Simulation summary

- PtMnSe3S, freestanding sheet: HSEsol magnetic moment 0.50 μB per atom
- Zn2NiMn (110) surface (space group P4/mmm, tetragonal), 7.4 Å thick layer: LDA magnetic moment 0.64 μB per atom
- SrCaVTaO6 (space group Pmmm): r²SCAN magnetic moment 0.20 μB per atom
- FeCo3 (space group P4/mmm), (110) surface, 7.1 Å film: PBE magnetic moment 2.01 μB per atom